Relaxed structures from a DFT study of these cases:
- a regular Si-Si bond with added N near the interface of SiO2 on Si0.75Ge0.25(001) strained to Si
- a regular Si-Si bond near the interface of SiO2 on Si0.75Ge0.25(001) strained to Si

They can include metastable forms and reference structures, such as a clean host or a free molecule. Learned potentials proposed many of the starting structures, and made any amorphous part.

A periodic cell (Ge20H6NO69Si113, net moment 1 μB), relaxed in r2SCAN:
209
Lattice="10.8886 0 0 0 10.8886 0 0.5327 0.1803 30.2467" pbc="T T T"
O 2.83 8.225 0.138
O 8.343 2.734 0.24
Si 4.432 4.129 0.635
Si 1.672 7.132 0.583
Si 3.954 9.345 0.61
Si 1.298 1.32 0.704
Si 7.47 7.404 0.744
Si 9.164 9.124 0.734
Si 7.272 1.587 0.761
Si 9.451 3.808 0.831
Si 2.828 5.436 1.821
Si 2.844 0.068 1.949
Si 5.596 8.229 1.924
Si 8.33 5.551 1.957
Si 0.114 8.228 1.957
Si 5.706 2.79 2.052
Si 8.315 10.871 2.083
Si 0.061 2.641 2.17
Si 4.217 6.798 3.235
Si 4.23 1.426 3.309
Si 1.517 4.102 3.301
Si 1.488 9.583 3.324
Si 7.016 4.177 3.389
Si 9.715 6.83 3.359
Si 6.868 9.575 3.388
Si 9.63 1.302 3.505
Si 2.884 8.195 4.629
Si 2.89 2.785 4.686
Ge 0.152 5.435 4.741
Ge 5.543 5.472 4.724
Si 8.311 8.211 4.687
Ge 5.521 0.043 4.768
Si 8.326 2.778 4.764
Ge 0.141 10.844 4.822
Ge 1.535 1.421 6.124
Si 4.199 4.102 6.133
Ge 1.545 6.861 6.105
Ge 6.958 6.864 6.118
Si 4.167 9.521 6.115
Ge 6.939 1.431 6.154
Si 9.676 4.082 6.158
Si 9.623 9.5 6.166
Si 0.14 2.745 7.529
Si 5.554 2.779 7.524
Si 2.874 5.471 7.513
Si 8.312 5.452 7.493
Si 5.557 8.215 7.498
Si 11.012 8.175 7.508
Si 2.855 10.896 7.502
Si 8.302 10.904 7.518
Si 4.19 1.402 8.844
Si 9.648 1.388 8.88
Si 1.517 4.093 8.864
Si 6.955 4.108 8.867
Si 9.656 6.812 8.856
Si 4.216 6.852 8.873
Si 1.489 9.538 8.857
Si 6.927 9.552 8.867
Si 2.883 2.763 10.239
Si 8.31 2.767 10.245
Ge 11.004 5.422 10.243
Si 2.869 8.226 10.235
Si 8.293 8.172 10.2
Ge 5.535 10.93 10.234
Ge 5.571 5.457 10.257
Ge 10.995 10.874 10.261
Ge 1.523 1.399 11.637
Ge 1.536 6.81 11.619
Si 9.602 9.484 11.614
Si 4.184 9.587 11.649
Ge 6.904 1.442 11.653
Si 4.222 4.086 11.665
Si 9.644 4.084 11.669
Ge 6.962 6.84 11.677
Si 8.226 10.852 12.938
Si 11.027 2.745 13.01
Si 2.921 5.462 13.035
Si 10.965 8.11 12.954
Si 5.557 8.252 12.99
Si 5.558 2.805 13.119
Si 8.302 5.421 13.075
Si 2.872 10.943 13.069
Si 9.591 1.326 14.217
Si 1.45 9.473 14.24
Si 1.542 4.094 14.354
Si 9.649 6.787 14.417
Si 4.262 6.905 14.373
Si 6.903 9.549 14.398
Si 4.206 1.444 14.496
Si 6.949 4.138 14.53
Si 10.735 10.603 15.445
Si 8.319 2.593 15.723
Si 2.759 8.178 15.67
Si 8.46 8.348 15.72
Si 3.025 3.003 15.848
Ge 11.033 5.389 15.779
Ge 5.786 5.808 15.885
Ge 5.545 10.899 15.863
N 9.651 9.522 16.292
O 0.626 0.499 16.65
Si 10.043 3.564 16.947
Si 4.106 4.705 17.095
Si 1.664 6.651 17.08
Si 3.959 9.572 17.079
Si 7.148 1.165 17.209
O 2.264 2.379 17.189
Si 0.735 1.906 17.45
Ge 7.11 7.282 17.48
O 2.872 5.671 17.624
H 3.058 10.501 17.817
Si 9.451 10.065 17.929
O 8.055 10.921 17.984
H 9.606 3.938 18.304
O 0.888 7.368 18.336
O 6.513 2.112 18.367
O 4.812 4.122 18.44
Si 5.382 8.552 18.599
O 9.435 8.713 18.864
O 0.509 1.551 18.999
Si 6.126 3.482 19.121
O 7.403 4.488 19.137
O 9.634 6.168 19.315
Si 10.499 7.546 19.314
Si 8 5.986 19.393
O 5.856 9.87 19.469
O 4.81 7.484 19.727
Si 10.929 1.219 20.489
O 5.713 3.146 20.63
O 9.312 1.056 20.694
O 11.067 8.007 20.762
O 0.69 10.674 20.924
O 7.721 6.344 20.966
Si 5.605 10.366 20.991
O 4.658 0.772 21.108
Si 4.551 7.609 21.333
O 0.529 2.469 21.359
O 3.162 2.864 21.353
Si 4.663 2.329 21.539
O 3.03 7.154 21.649
O 7.036 10.765 21.609
Si 10.952 9.364 21.651
O 1.54 4.878 21.784
O 4.863 9.145 21.766
Si 8.588 0.167 21.858
O 9.377 9.643 21.937
Si 1.744 3.269 22.034
O 5.509 6.648 22.2
Si 7.014 6.114 22.409
Si 2.346 6.025 22.589
O 7.017 4.551 22.858
O 5.217 2.546 23.048
O 0.837 9.154 23.046
O 8.741 0.955 23.252
O 3.521 5.231 23.374
O 1.654 2.82 23.575
O 7.695 6.98 23.599
O 1.425 6.702 23.722
Si 6.242 3.518 23.847
H 2.151 3.295 24.249
Si 0.695 8.051 24.218
O 10.042 7.703 24.454
Si 8.139 1.224 24.719
O 7.257 2.58 24.68
O 5.41 4.403 24.921
Si 3.986 5.153 24.91
Si 8.595 7.22 24.923
O 7.238 10.825 25.162
O 4.103 6.624 25.548
O 2.826 4.258 25.616
O 1.331 8.609 25.575
O 9.394 1.464 25.71
O 8.715 5.815 25.737
O 8.002 8.384 25.895
O 5.483 8.867 25.964
H 2.829 10.599 26.042
Si 6.936 9.578 26.158
O 0.795 2.748 26.429
Si 4.584 7.701 26.658
Si 2.162 9.456 26.672
Si 10.189 2.264 26.862
Si 2.081 3.604 26.893
O 9.358 3.619 27.206
Si 8.985 5.2 27.21
O 3.284 8.434 27.288
O 3.151 2.627 27.601
O 5.315 4.181 27.66
O 6.983 10.201 27.661
O 5.433 6.864 27.768
O 1.144 10.005 27.805
O 1.689 4.819 27.87
O 10.217 6.042 27.879
O 5.42 1.472 27.952
O 10.361 1.211 28.088
O 7.633 5.386 28.071
Si 4.611 2.837 28.254
Si 6.05 5.474 28.336
Si 6.191 0.256 28.712
Si 0.596 5.575 28.784
Si 11.042 10.804 28.801
O 9.938 9.773 29.401
O 1.368 6.8 29.502
O 5.124 10.223 29.514
H 7.724 7.353 29.554
O 7.244 0.96 29.705
O 4.469 3.123 29.844
O 10.914 4.509 29.846
O 5.788 5.392 29.941
H 2.357 2.449 29.966
O 0.956 0.394 30.115

A periodic cell (Ge20H6NO69Si113, net moment 1 μB), relaxed in r2SCAN:
209
Lattice="10.8886 0 0 0 10.8886 0 0.5327 0.1803 30.2467" pbc="T T T"
O 2.808 8.187 0.148
O 8.337 2.696 0.241
Si 4.391 4.103 0.648
Si 1.65 7.092 0.583
Si 3.925 9.313 0.617
Si 1.264 1.279 0.717
Si 7.44 7.362 0.721
Si 9.127 9.089 0.704
Si 7.248 1.567 0.76
Si 9.453 3.769 0.817
Si 2.797 5.404 1.836
Si 8.311 5.509 1.929
Si 0.074 8.187 1.937
Si 5.573 8.186 1.911
Si 2.811 0.023 1.955
Si 5.673 2.751 2.048
Si 8.283 10.827 2.067
Si 0.049 2.615 2.178
Si 4.194 6.759 3.225
Si 4.205 1.378 3.304
Si 1.495 4.066 3.314
Si 9.684 6.782 3.343
Si 1.453 9.53 3.311
Si 6.998 4.132 3.365
Si 6.841 9.527 3.377
Si 9.609 1.253 3.482
Si 2.852 8.143 4.618
Si 2.862 2.73 4.687
Si 8.298 2.724 4.743
Ge 0.117 5.391 4.741
Ge 5.518 5.418 4.698
Si 8.273 8.15 4.677
Ge 0.106 10.788 4.806
Ge 5.492 10.877 4.763
Ge 1.502 1.357 6.109
Ge 6.921 1.375 6.138
Si 9.644 4.018 6.143
Si 4.184 4.05 6.111
Ge 1.52 6.81 6.096
Ge 6.916 6.794 6.104
Si 9.591 9.438 6.141
Si 4.134 9.461 6.102
Si 5.532 2.723 7.505
Si 10.991 2.674 7.518
Si 2.854 5.409 7.494
Si 8.267 5.374 7.479
Si 5.51 8.138 7.487
Si 10.975 8.119 7.492
Si 2.817 10.826 7.491
Si 8.275 10.833 7.5
Si 4.167 1.337 8.803
Si 1.498 4.026 8.825
Si 9.609 6.744 8.813
Si 1.441 9.476 8.849
Si 6.897 9.466 8.828
Si 9.624 1.301 8.872
Si 6.927 4.026 8.874
Si 4.17 6.784 8.88
Si 2.859 2.688 10.198
Ge 10.958 5.347 10.179
Si 2.783 8.145 10.241
Si 8.262 8.098 10.177
Ge 5.5 10.838 10.177
Si 8.271 2.644 10.253
Ge 5.55 5.394 10.263
Ge 10.969 10.806 10.292
Ge 1.53 1.343 11.637
Ge 6.873 1.27 11.644
Si 4.187 3.996 11.625
Si 9.649 3.981 11.603
Ge 1.404 6.738 11.613
Si 9.561 9.391 11.615
Si 4.125 9.532 11.588
Ge 6.954 6.779 11.674
Si 2.812 5.362 12.944
Si 5.494 8.226 12.925
Si 5.516 2.651 13.047
Si 11.031 2.686 13.013
Si 8.345 5.311 13.008
Si 10.844 8.023 13.034
Si 8.188 10.686 13.003
Si 2.868 10.879 13.083
Si 9.59 1.239 14.155
Si 4.154 6.811 14.17
Si 1.421 9.402 14.202
Si 6.96 3.963 14.333
Si 1.529 4.051 14.393
Si 4.22 1.369 14.541
Si 9.529 6.669 14.524
Si 6.83 9.384 14.473
Ge 5.842 5.746 15.473
Si 10.742 10.554 15.496
Si 2.796 8.131 15.591
Si 8.393 2.565 15.656
Si 7.572 7.443 15.662
Si 3.091 3.009 15.886
Ge 11.07 5.388 15.858
Ge 5.632 10.896 15.945
N 9.658 9.528 16.188
O 0.805 0.62 16.419
Si 10.078 3.539 16.963
Si 4.313 4.757 17.009
Si 3.964 9.544 17.012
Si 1.803 6.65 17.099
Si 7.333 1.219 17.261
O 2.315 2.479 17.264
Si 0.798 1.885 17.42
O 3.073 5.7 17.541
Si 9.02 9.584 17.724
H 2.982 10.433 17.694
O 8.35 0.186 18.024
Ge 7.42 7.885 17.993
H 9.57 3.896 18.304
O 5.095 4.259 18.34
O 6.825 2.287 18.387
O 1.202 7.351 18.445
Si 5.33 8.697 18.671
O 0.489 1.273 18.876
O 10.143 9.167 18.863
Si 6.383 3.663 19.111
O 7.588 4.763 19.181
O 9.815 6.49 19.374
Si 10.828 7.779 19.368
O 5.634 10.121 19.45
Si 8.198 6.246 19.548
O 4.775 7.648 19.811
Si 11.046 1.302 20.444
O 5.902 3.293 20.6
O 9.449 1.218 20.765
O 0.449 8.173 20.862
O 0.73 2.705 20.979
Si 5.639 10.539 21.008
O 7.958 6.452 21.15
O 0.843 10.873 21.119
O 4.738 0.961 21.215
O 3.33 3.141 21.23
Si 4.633 7.769 21.424
O 7.154 10.855 21.44
Si 4.792 2.546 21.506
O 1.64 5.082 21.7
Si 11.092 9.518 21.744
Si 8.675 0.266 21.831
Si 1.858 3.462 21.834
O 3.121 7.372 21.819
O 5.01 9.294 21.849
O 9.489 9.754 21.92
O 5.612 6.742 22.189
Si 7.109 6.237 22.506
Si 2.399 6.172 22.621
O 5.264 2.762 23.037
O 7.124 4.682 22.98
O 0.863 9.282 23.198
O 8.688 1.002 23.265
O 1.66 2.902 23.334
O 3.55 5.33 23.397
O 7.682 7.132 23.725
O 1.422 6.771 23.75
Si 6.294 3.644 23.912
H 2.139 3.301 24.068
Si 0.719 8.113 24.299
O 10.07 7.755 24.547
Si 8.094 1.247 24.733
O 7.243 2.627 24.735
Si 3.973 5.187 24.939
O 5.436 4.51 24.981
Si 8.622 7.299 25.025
O 7.185 10.848 25.166
O 2.825 4.213 25.56
O 4.011 6.631 25.645
O 9.349 1.441 25.737
O 1.369 8.598 25.68
O 8.706 5.865 25.794
O 8.056 8.461 26.01
O 5.506 8.826 25.954
H 2.83 10.636 26.088
Si 6.92 9.603 26.178
O 0.771 2.713 26.354
Si 4.586 7.71 26.704
Si 2.194 9.488 26.742
Si 2.04 3.589 26.828
Si 10.176 2.253 26.852
O 9.374 3.625 27.201
Si 8.959 5.195 27.244
O 3.341 8.504 27.369
O 3.083 2.631 27.601
O 5.241 4.184 27.68
O 6.923 10.23 27.674
O 1.609 4.819 27.772
O 5.443 6.865 27.801
O 1.178 10.032 27.88
O 5.346 1.476 27.972
O 10.153 6.045 27.965
O 10.37 1.219 28.096
O 7.593 5.313 28.092
Si 4.535 2.84 28.266
Si 6.015 5.452 28.356
Si 6.13 0.269 28.726
Si 0.576 5.54 28.776
Si 11.011 10.802 28.825
O 9.895 9.75 29.373
O 1.382 6.743 29.492
H 7.685 7.313 29.534
O 5.082 10.223 29.535
O 7.198 0.971 29.701
O 10.946 4.444 29.84
H 2.317 2.353 29.928
O 4.389 3.118 29.857
O 5.755 5.365 29.963
O 0.844 0.369 30.196

A periodic cell (Ge20H6NO69Si113, charge -1), relaxed in r2SCAN:
209
Lattice="10.8886 0 0 0 10.8886 0 0.5327 0.1803 30.2467" pbc="T T T"
O 2.813 8.215 0.113
O 8.327 2.727 0.222
Si 4.415 4.122 0.646
Si 1.654 7.127 0.573
Si 3.932 9.336 0.599
Si 1.278 1.313 0.702
Si 7.456 7.395 0.731
Si 9.147 9.114 0.725
Si 7.257 1.586 0.758
Si 9.433 3.798 0.825
Si 2.81 5.432 1.816
Si 2.826 0.058 1.938
Si 8.316 5.542 1.943
Si 0.102 8.223 1.944
Si 5.58 8.221 1.903
Si 5.696 2.784 2.053
Si 8.304 10.865 2.068
Si 0.045 2.635 2.163
Si 4.208 6.793 3.224
Si 4.218 1.413 3.294
Si 1.504 4.093 3.289
Si 9.707 6.819 3.336
Si 1.476 9.573 3.317
Si 7.009 4.171 3.385
Si 6.855 9.568 3.363
Si 9.62 1.291 3.497
Si 2.875 8.186 4.617
Si 8.304 8.203 4.649
Ge 5.511 0.03 4.749
Si 2.88 2.775 4.666
Ge 0.14 5.426 4.724
Ge 5.538 5.47 4.717
Si 8.317 2.769 4.754
Ge 0.133 10.836 4.817
Ge 1.535 1.415 6.113
Ge 6.929 1.418 6.136
Si 4.19 4.088 6.111
Si 9.671 4.072 6.144
Ge 1.539 6.845 6.088
Ge 6.967 6.869 6.097
Si 4.162 9.511 6.1
Si 9.607 9.478 6.141
Si 0.136 2.74 7.513
Si 5.541 2.766 7.502
Si 2.869 5.45 7.492
Si 8.312 5.45 7.473
Si 5.561 8.209 7.478
Si 10.997 8.156 7.481
Si 2.855 10.884 7.486
Si 8.288 10.88 7.49
Si 4.19 1.387 8.835
Si 9.643 1.363 8.829
Si 6.948 4.104 8.825
Si 4.223 6.833 8.831
Si 9.663 6.793 8.849
Si 1.477 9.521 8.811
Si 1.515 4.082 8.856
Si 6.918 9.548 8.861
Si 2.869 2.735 10.227
Si 8.306 2.748 10.158
Ge 5.561 5.434 10.234
Ge 11.027 5.42 10.245
Si 2.868 8.208 10.153
Si 8.297 8.163 10.169
Ge 10.958 10.826 10.216
Ge 5.542 10.939 10.239
Ge 1.495 1.349 11.601
Ge 6.936 1.478 11.636
Si 9.643 4.019 11.592
Si 4.213 4.058 11.647
Ge 1.588 6.827 11.604
Ge 6.966 6.825 11.643
Si 9.584 9.448 11.617
Si 4.14 9.567 11.584
Si 10.951 8.079 12.929
Si 5.492 8.223 12.903
Si 8.207 10.818 12.914
Si 10.999 2.693 12.974
Si 8.295 5.326 12.976
Si 2.929 5.428 13.015
Si 2.835 10.887 13.041
Si 5.545 2.798 13.1
Si 9.587 1.273 14.217
Si 1.531 4.046 14.304
Si 9.716 6.59 14.287
Si 1.407 9.449 14.263
Si 6.731 9.598 14.294
Si 4.177 1.413 14.44
Si 4.268 6.881 14.354
Si 6.958 4.125 14.509
Si 8.717 8.572 14.704
Si 10.672 10.543 15.505
Si 2.732 8.115 15.644
Si 8.294 2.541 15.693
Si 2.984 2.935 15.779
Ge 11.031 5.277 15.782
Ge 5.833 5.839 15.881
Ge 5.442 10.884 15.882
N 9.53 9.353 16.042
O 0.384 0.325 16.864
O 2.183 2.215 17.049
Si 10.004 3.48 16.955
Si 4.138 4.623 17.033
Si 1.685 6.552 17.058
Si 3.848 9.545 17.083
Si 7.154 1.078 17.18
Si 0.665 1.802 17.464
Si 8.676 9.26 17.511
O 2.909 5.579 17.592
Ge 7.032 7.412 17.623
H 2.904 10.457 17.783
O 8.059 10.75 17.836
H 9.562 3.9 18.3
O 4.858 3.959 18.34
O 6.676 2.033 18.423
O 0.953 7.235 18.356
Si 5.215 8.539 18.657
O 9.7 8.858 18.726
O 0.55 1.573 19.053
Si 6.176 3.415 19.094
O 7.377 4.513 19.146
O 9.569 6.25 19.269
Si 10.539 7.561 19.252
Si 7.942 6.029 19.415
O 5.742 9.858 19.509
O 4.596 7.514 19.795
Si 10.918 1.212 20.513
O 5.706 3.102 20.599
O 9.297 1.051 20.691
O 11.058 7.997 20.729
O 7.722 6.337 21.013
Si 5.552 10.359 21.033
O 0.672 10.667 20.957
O 4.6 0.76 21.162
O 3.141 2.892 21.32
O 0.499 2.449 21.419
Si 4.467 7.62 21.406
Si 4.634 2.334 21.523
Si 10.921 9.338 21.63
O 7.004 10.769 21.595
Si 8.564 0.147 21.831
O 1.498 4.864 21.838
O 2.955 7.191 21.789
O 4.848 9.14 21.852
O 9.339 9.613 21.899
Si 1.734 3.252 22.051
O 5.458 6.619 22.191
Si 6.969 6.11 22.424
Si 2.286 6.01 22.663
O 6.993 4.546 22.867
O 5.171 2.57 23.036
O 0.787 9.103 23.037
O 8.726 0.911 23.244
O 3.485 5.217 23.41
O 1.71 2.771 23.587
O 7.61 6.982 23.635
Si 6.215 3.507 23.844
O 1.345 6.651 23.803
Si 0.63 8.033 24.232
H 2.213 3.249 24.253
O 9.969 7.715 24.458
Si 8.117 1.197 24.702
O 7.227 2.547 24.655
O 5.401 4.389 24.935
Si 3.974 5.134 24.936
Si 8.536 7.212 24.94
O 7.217 10.801 25.156
O 2.823 4.229 25.637
O 4.089 6.608 25.565
O 1.264 8.615 25.581
O 9.367 1.455 25.697
O 8.682 5.8 25.735
O 7.952 8.36 25.933
O 5.442 8.871 25.978
H 2.806 10.578 26.019
Si 6.9 9.572 26.169
O 0.765 2.737 26.429
Si 4.552 7.697 26.671
Si 2.124 9.451 26.663
Si 10.156 2.252 26.855
Si 2.05 3.589 26.902
O 9.324 3.606 27.197
Si 8.952 5.187 27.21
O 3.237 8.419 27.28
O 3.111 2.612 27.625
O 5.261 4.19 27.664
O 6.957 10.211 27.661
O 5.403 6.87 27.785
O 1.126 10.021 27.799
O 5.396 1.48 27.946
O 1.657 4.82 27.856
O 10.181 6.03 27.879
O 10.321 1.201 28.081
O 7.595 5.37 28.062
Si 4.577 2.836 28.265
Si 6.015 5.472 28.343
Si 6.162 0.263 28.712
Si 0.567 5.57 28.78
Si 11.014 10.802 28.799
O 9.918 9.759 29.386
O 1.342 6.795 29.491
H 7.716 7.344 29.539
O 5.09 10.226 29.499
O 7.215 0.963 29.702
O 10.898 4.494 29.835
O 4.45 3.115 29.853
O 5.769 5.384 29.946
H 2.337 2.436 29.958
O 0.922 0.398 30.11

A periodic cell (Ge20H6NO69Si113, charge +1), relaxed in HSE06:
209
Lattice="10.8886 0 0 0 10.8886 0 0.5327 0.1803 30.2467" pbc="T T T"
O 2.822 8.202 0.162
O 8.328 2.72 0.263
Si 4.418 4.119 0.644
Si 1.665 7.11 0.594
Si 3.942 9.324 0.625
Si 1.286 1.29 0.716
Si 9.154 9.109 0.741
Si 7.258 1.574 0.77
Si 9.441 3.791 0.839
Si 7.462 7.386 0.76
Si 2.822 5.424 1.835
Si 5.586 8.208 1.929
Si 2.825 0.038 1.962
Si 8.317 5.53 1.964
Si 0.1 8.206 1.959
Si 5.687 2.768 2.055
Si 8.301 10.853 2.085
Si 0.055 2.624 2.17
Si 4.207 6.783 3.24
Si 4.213 1.403 3.307
Si 1.508 4.082 3.299
Si 1.472 9.555 3.329
Si 7 4.154 3.386
Si 9.7 6.808 3.356
Si 6.855 9.554 3.384
Si 9.62 1.284 3.499
Si 2.871 8.172 4.628
Si 2.875 2.762 4.678
Ge 0.138 5.411 4.733
Ge 5.527 5.448 4.719
Si 8.294 8.187 4.674
Si 8.312 2.757 4.754
Ge 0.123 10.822 4.817
Ge 5.504 10.908 4.76
Ge 1.52 1.4 6.115
Ge 6.926 1.407 6.139
Si 4.182 4.076 6.122
Si 9.66 4.058 6.147
Ge 1.53 6.835 6.095
Ge 6.942 6.842 6.108
Si 4.151 9.498 6.108
Si 9.601 9.473 6.15
Si 11.01 2.723 7.517
Si 5.536 2.751 7.503
Si 2.856 5.44 7.497
Si 8.295 5.428 7.476
Si 10.989 8.149 7.485
Si 5.539 8.19 7.486
Si 2.837 10.87 7.488
Si 8.284 10.874 7.498
Si 4.174 1.376 8.822
Si 6.936 4.078 8.839
Si 9.636 6.791 8.832
Si 1.463 9.509 8.828
Si 6.911 9.527 8.848
Si 9.634 1.353 8.853
Si 1.499 4.071 8.851
Si 4.192 6.823 8.85
Si 2.868 2.734 10.211
Si 8.288 2.725 10.2
Ge 5.55 5.426 10.225
Ge 10.983 5.409 10.223
Si 2.831 8.191 10.199
Si 8.281 8.151 10.176
Ge 10.98 10.843 10.241
Ge 5.512 10.898 10.212
Ge 1.519 1.361 11.613
Ge 6.887 1.413 11.622
Si 9.619 4.04 11.61
Si 4.196 4.059 11.631
Ge 1.504 6.8 11.616
Ge 6.941 6.816 11.632
Si 4.139 9.547 11.601
Si 9.587 9.458 11.6
Si 5.502 8.21 12.924
Si 8.2 10.815 12.914
Si 11.02 2.728 12.952
Si 2.894 5.428 13.002
Si 8.276 5.37 12.997
Si 10.937 8.103 12.974
Si 5.535 2.776 13.073
Si 2.871 10.907 13.052
Si 9.575 1.338 14.16
Si 1.523 4.056 14.317
Si 4.236 6.861 14.325
Si 1.479 9.447 14.276
Si 6.827 9.504 14.325
Si 9.609 6.699 14.359
Si 4.229 1.396 14.46
Si 6.913 4.125 14.456
Si 10.609 10.504 15.315
Si 8.29 2.614 15.643
Si 8.296 8.191 15.593
Ge 11.027 5.357 15.748
Si 2.786 8.12 15.675
Si 2.902 2.823 15.79
Ge 5.682 5.7 15.845
Ge 5.568 10.867 15.868
N 9.482 9.395 16.055
O 1.964 1.887 16.818
Si 9.969 3.576 16.924
O 10.821 0.226 16.992
Si 4.021 4.528 17.078
Si 1.682 6.583 17.065
Si 3.933 9.574 17.069
Si 7.202 1.201 17.167
Ge 6.975 7.245 17.434
Si 0.496 1.798 17.468
O 2.823 5.532 17.601
Si 9.514 10.112 17.574
H 2.979 10.502 17.734
O 8.293 0.194 17.918
H 9.537 3.966 18.28
O 0.974 7.338 18.328
O 6.619 2.133 18.353
O 4.826 4.03 18.395
Si 5.334 8.576 18.602
O 9.882 9.1 18.746
O 0.462 1.513 19.029
Si 6.177 3.494 19.099
O 7.413 4.555 19.092
O 9.557 6.461 19.194
Si 10.601 7.702 19.259
Si 7.964 6.075 19.371
O 5.899 9.877 19.439
O 4.781 7.522 19.736
Si 10.94 1.272 20.567
O 5.772 3.168 20.604
O 11.12 8.087 20.733
O 9.333 1.117 20.762
O 4.686 0.812 21.032
O 7.744 6.342 20.961
Si 5.629 10.402 20.957
O 0.717 10.747 21.01
O 0.576 2.569 21.317
O 3.208 2.92 21.293
Si 4.562 7.658 21.349
Si 4.697 2.361 21.499
O 7.053 10.799 21.576
O 3.051 7.211 21.692
O 4.877 9.2 21.742
Si 10.97 9.407 21.674
O 1.59 4.929 21.794
Si 8.596 0.179 21.877
O 9.382 9.653 21.89
Si 1.81 3.324 22.017
O 5.547 6.708 22.187
Si 7.034 6.135 22.414
Si 2.375 6.073 22.624
O 6.997 4.577 22.863
O 5.231 2.556 23.009
O 0.817 9.17 23.073
O 8.745 0.901 23.297
O 3.548 5.276 23.397
O 1.736 2.811 23.531
O 7.736 6.984 23.595
O 1.432 6.733 23.741
Si 6.238 3.52 23.839
H 2.178 3.284 24.243
Si 0.696 8.071 24.251
O 10.052 7.711 24.497
O 7.258 2.575 24.648
Si 8.119 1.212 24.745
O 5.393 4.366 24.928
Si 3.984 5.141 24.937
Si 8.6 7.229 24.944
O 7.198 10.835 25.19
O 2.804 4.244 25.603
O 4.109 6.594 25.599
O 1.343 8.643 25.588
O 9.365 1.46 25.737
O 8.708 5.829 25.759
O 7.989 8.4 25.889
O 5.472 8.846 25.985
H 2.85 10.613 26.096
Si 6.911 9.577 26.177
O 0.783 2.729 26.42
Si 4.579 7.687 26.695
Si 2.171 9.465 26.705
Si 10.18 2.257 26.874
Si 2.061 3.593 26.886
O 9.362 3.621 27.209
Si 8.977 5.198 27.226
O 3.277 8.424 27.31
O 3.137 2.633 27.6
O 5.306 4.175 27.678
O 6.951 10.196 27.677
O 5.428 6.858 27.806
O 1.141 10 27.831
O 1.654 4.804 27.856
O 10.2 6.037 27.907
O 5.393 1.468 27.983
O 10.359 1.201 28.095
O 7.622 5.371 28.08
Si 4.59 2.838 28.268
Si 6.043 5.462 28.357
Si 6.167 0.251 28.731
Si 0.583 5.557 28.794
Si 11.027 10.793 28.815
O 9.925 9.758 29.411
O 1.372 6.763 29.517
O 5.11 10.219 29.542
H 7.72 7.328 29.573
O 7.225 0.952 29.718
O 4.429 3.134 29.852
O 10.905 4.494 29.859
H 2.37 2.395 29.972
O 5.789 5.372 29.96
O 0.921 0.379 30.14
